Calculated properties

* SiH$_{3}$SiH$_{2}$SiH$_{2}$ on Ni/Si-terminated NiSi(111) with preadsorbed Cp (1.9 nm⁻²), cell cross-section 1.54 nm^2: r2SCAN+rVV10//rev-vdW-DF2 (remark: the same calculation in rev-vdW-DF2 missed its lab check on clean surfaces; the clean surface's cell may differ in width) change in adsorption energy relative to the clean surface (positive = weaker binding) -0.01 eV
* gaseous WF2Cl, name: chlorodifluorotungsten: PBE0-D3(BJ)//ωB97X-D3(BJ) (remark: not checked against measurements) IP_vert 8.84 eV, EA_vert 1.15 eV, adiabatic electron affinity E$_{ea}$ 1.17 eV, vertical electron detachment energy of the anion 1.28 eV
* amorphous form of Ga$_{2}$O$_{3}$, Ga atom (neighbours O at 1.87, 1.88 and 1.97 Å; H at 1.57 Å; nearest metal Ga at 3.07 Å; 1.57 Å from the defect) at interstitial H (charge -1; as H on metal; nearest metals Ga at 1.6 Å, Ga at 2.2 Å, Ga at 2.5 Å, Ga at 2.6 Å and Ga at 3.2 Å): r2SCAN ΔSCF (remark: not checked against measurements; a learned potential made the glass; usually not the lowest form at this charge; includes a lasting rearrangement of the glass; without the cell's charged background, about 0.2 eV higher per unit of positive charge) Ga 2p core-level binding energy shift relative to the Ga average in the defect-free film 0.12 eV
* amorphous In-Ga-Zn-O (In:Ga:Zn = 4:1:1), O atom (bonded to 4 In at 2.15 to 2.22 Å), pristine, quenched model 1: HSE06 on r2SCAN geometries (remark: such values missed their lab check; a learned potential made the glass) ¹⁷O quadrupole coupling constant (C_Q) -1.95 MHz
* Al(CH3CH(CH3)O)(N(CH3)2)2 adsorbed on Al-terminated Al3Ti(110): r2SCAN+rVV10//rev-vdW-DF2 (remark: the same calculation in rev-vdW-DF2 missed its lab check) adsorption energy (negative values indicate binding) -3.23 eV, reaction energy of formation from solid aluminum and the gases CH$_{4}$, H$_{2}$O, NH$_{3}$ and H$_{2}$ 2.20 eV
* Ru(0001), with a full layer of H in fcc hollows, surface Ru atom (bonded to H and 9 Ru, and to C of the adsorbate; level with the adsorbate-free surface's top heavy atom) beside reacted 3-hexyne (turned into C6H11 (with H from the slab, on H and Ru)), coverage 0.99 per nm²: r2SCAN+rVV10 (remark: other products may be lower) r(Ru-H) 1.82 Å, min. Ru-Ru bond distance 2.61 Å, Ru-Ru bond length (max) 2.76 Å, d(Ru–C_ads) 2.17 Å
* a-MoO$_{3}$ with 4.1 OH/nm² (Mo native oxide model), reaction O-H* + Ru(C6H6)(chd) → O-Ru(C6H6)(chd·H)* (Ru(C6H6)(chd) = (benzene)(1,3-cyclohexadiene)ruthenium), simulation cell cross-section 1.46 nm²: rev-vdW-DF2//r2SCAN+rVV10 (remark: not checked against measurements; one patch of a glass that a learned potential made) reaction energy from the separated reactants to the adsorbed products -1.50 eV
* gaseous BMe2(NH3), name: amminedimethylboron: r2SCAN-D4//ωB97X-D3(BJ) (remark: not checked against measurements) IP_vert 5.62 eV, adiabatic IP 4.70 eV
* reaction of H$_{2}$O with Ge(OH)$_{3}$(SGeH$_{3}$) in water to give Ge(OH)$_{4}$ and SH(GeH$_{3}$), un-ionized molecules at 1 M in pure water, without explicit solvation: ωB97M-V/C-PCM//B3LYP-D4 (remark: checked against only a few measurements) reaction free energy at 25 °C -1.7 kJ/mol
* gaseous GaF3, name: gallium trifluoride: B2GP-PLYP-D3(BJ)//ωB97X-D3(BJ) (remark: not checked against measurements) adiabatic IP 14.05 eV, EA_vert 0.65 eV, adiabatic electron affinity E$_{ea}$ 1.81 eV, vertical electron detachment energy of the anion 3.19 eV
* one additional Ru atom in an amorphous borosilicate network with four B atoms per 15 Si atoms, charge 0 e, most stable site in each amorphous cell, cell-averaged: HSE06 on r2SCAN geometries (remark: not checked against measurements; the glass is a bond-switching model) incorporation energy relative to an isolated Ru atom -0.59 eV
* wurtzite AlN with 25% Mg and 25% Zr on the cation sublattice, fully relaxed, single Al$_{24}$Mg$_{12}$Zr$_{12}$N$_{48}$ SQS: DFT (LDA) low-frequency dielectric constant for E ⊥ c, clamped cell 10.54, κ$_{33}$ (static, fixed strain) 17.62